GaAl3As2PSb in Pm, +0.5% biaxial strain in the (001) plane | GFN1-xTB (tight binding) | volume 23.1 Å³/atom